First-principles data

Task: estimate the HSE06 at r2SCAN's lattice result for a Zr dopant on a Si site adjacent to a native O interstitial in alpha-quartz SiO2 (charge state -1, C1 symmetry).
Answer: bond length O-Si (at the defect) 1.788 Å